According to DFT-r2SCAN, the H-F pair (H_{i}–F_{O}) in alpha-aluminum oxide (defect charge of 0) has a Bader effective charge of an individual Al atom at a distance of 1.7 Å from the defect center of 2.49 e, a Bader effective charge of an individual Al atom at a distance of 2.0 Å from the defect center of 2.52 e, a Bader effective charge of an individual Al atom at a distance of 2.1 Å from the defect center of 2.48 e, a Bader effective charge of an individual Al atom at a distance of 2.2 Å from the defect center of 2.51 e, a Bader effective charge of an individual O atom at a distance of 2.5 Å from the defect center of -1.67 e and a ⟨q_Bader⟩ over 4 O atoms at 2.6 Å from the defect centre of -1.68 e.

At the r2SCAN on r2SCAN+rVV10 geometries level, a surface Al atom (bonded to 3 N, and to N of the adsorbate; level with the adsorbate-free surface's top heavy atom; one of 2 alike) beside intact adsorbed SiH(NMe2)3 on clean AlN(10-10) surface (surface coverage 1.08 nm⁻²) (remark: at best metastable, as a reacted form is lower) shows a Bader atomic charge q(Al) in the electronic ground state of 2.39 e and a final-state partial charge on Al from Bader analysis, including the charge of the core hole of 2.65 e.